DFT results

Calculations on Nb2SnSSe5 (space group P3m1) with LDA yield an E_form of -0.7 eV/atom.
With HSEsol+SOC, we obtain for HfNiSi4 (space group C2/m, No. 12) an electronic density of states near the Fermi level (within about 0.4 eV) of 0.268 states/eV per atom.
With N12, we obtain for LaLuNi6Cu4 (space group P6/mmm) an E_form of -0.3 eV/atom.
Calculations on BiInS2 (space group C2/m, No. 12) with SevenNet-l3i5 (machine-learned potential) yield a volume of 27 Å3/atom.
Calculations on La2MgN2 (space group I4/mmm, No. 139) with PBEsol yield an elastic tensor component C33 of 134.2 GPa, an elastic tensor component C44 of 63.63 GPa, a direction-averaged ωp of 3.658 eV, a ħω_p,ab of 2.782 eV, a Drude plasma energy ħω_p along the c axis of 4.965 eV and a bulk resistivity × MFP, directional mean of 20.13 10⁻¹⁶ Ω m².
Calculations on Ba3Y (space group Fm-3m, No. 225) with AM05 yield an E_form of 0.2 eV/atom.
With HSE06, we obtain for AgCa2Y (space group P4mm, No. 99) a theoretical band gap of 0.0 eV.
With HSE06, we obtain for BaCd2S3 (space group Immm, No. 71) a theoretical band gap of 1.8 eV.
Calculations on C4TaV3 (space group Pm-3m, No. 221) with r2SCAN-L yield a volume of 10 Å3/atom.
Calculations on Al2AsIn2PSb2 (space group Fmm2, No. 42) with r2SCAN+D3(BJ) yield a volume of 28 Å3/atom.
With r2SCAN, we obtain for Ca2HfZrSb4 (space group P2/m) an electronic density of states near the Fermi level (within about 0.2 eV) of 0.174 states/eV per atom.
Calculations on As2BaGeO8 (space group C2/m, No. 12) (-2% biaxial strain in the (001) plane) with evGW@r2SCAN yield a theoretical direct band gap of 6.965 eV.
With SOGGA11, we obtain for AuCuV2 (space group P4mm, No. 99) a ρλ perpendicular to the c-axis of 7.030 10⁻¹⁶ Ω m² and a c-axis resistivity–mean free path product of 14.04 10⁻¹⁶ Ω m².
With LDA, we obtain for B2Ni2Ta (space group I4/mmm, No. 139) (remark: doubtful: it includes the strain energy of another functional's geometry) an E_form of -0.6 eV/atom.
Calculations on CsH2KS2 (space group Pm, No. 6) (+1% biaxial strain in the (100) plane) with r2SCAN (remark: doubtful: two programs disagree under PBEsol) yield an a-axis length of 4.486 Å.
Calculations on CdTi2 (space group I4/mmm, No. 139) with HSE06 yield an E_form of -0.1 eV/atom.